First-principles data

GaAlLa$_2$O$_6$ in P4/mmm (1 + 1 superlattice) was studied in GGA-PBEsol, where its average electronic part of the relative permittivity equals 4.897.

HfMoCN in P3m1 (1 + 1 superlattice) was studied in GGA-PBE, where its formation enthalpy equals -0.4 eV/atom.

Within GGA-PBE, WVSi$_2$C$_4$ in P3m1 (1 + 1 superlattice) is found to have a V/N of 11 A^3/atom.

In$_2$EuGe$_2$ in P4mm was studied in PET-OMat-S (machine-learned potential), where its V/N equals 30 A^3/atom.

NiCoPd$_2$Si$_4$ in P4mm (1 + 1 superlattice) was studied in LDA (remark: doubtful: it includes the strain energy of another functional's geometry), where its formation enthalpy equals -0.5 eV/atom.

Within optB86b-vdW, PdCo4 in C2/m is found to have a N(E) within ~0.4 eV of E$_F$ of 1.092 states/eV per atom, a DOS spin polarization near E$_F$ of -63.84 % and a largest on-site spin moment of 1.691 μB.

A 2D sheet of Cr$_2$Se$_2$Te (two layers, parallel, Te over a deeper Se) was studied in LDA+U, where its theoretical E$_g$ equals 0.0 eV.

Within r²SCAN, Ru4Ir2CoNi in P4/mmm (1 + 1 superlattice) is found to have a N(E) within ~0.4 eV of E$_F$ of 1.265 states/eV per atom.